Calculated properties

CsLiCaF₄ [P4/mmm, no. 123] was studied in PET-OMat-S (machine-learned potential), where its volume equals 21.3 Å³ per atom.